Formula & Space group & Case & Theory & Electron work function [eV] \\
\hline
SrNi$_5$P$_3$(001) slab & Cmcm, no. 63 & spin-unpolarized & r2SCAN & 2.70 \\
HfPt$_6$In(110) slab & Fm-3m, no. 225 & - & r2SCAN & 4.52 \\
Mn3N & P6322 & (10-10) surface & r2SCAN & 3.40 \\
CrGa & Pnma & (102) surface & r2SCAN & 4.41 \\
CoNi(010) slab & Pnma, no. 62 & - & PBEsol & 5.18 \\
Hf$_3$Ta$_2$InGaSi(100) slab & P2$_1$/m, no. 11 & - & r2SCAN & 4.76 \\
Cr$_3$Al$_2$Ge(01-12) slab & P-3m1, no. 164 & - & r2SCAN & 4.54 \\
Mn$_3$Pd(310) slab & Pm-3n, no. 223 & - & r2SCAN & 3.86 \\
CaMgAg$_2$Bi$_2$(111) slab & P2$_1$/m, no. 11 & - & r2SCAN+rVV10 & 3.80 \\
MgAlNbWN4 & Pmma & (011) surface & r2SCAN & 3.54 \\
Sc$_4$MnCo$_6$Si(0001) slab & P-3m1, no. 164 & - & r2SCAN+rVV10 & 3.15 \\
Nb6BeSn & Pm-3 & (201) surface & r2SCAN & 3.93 \\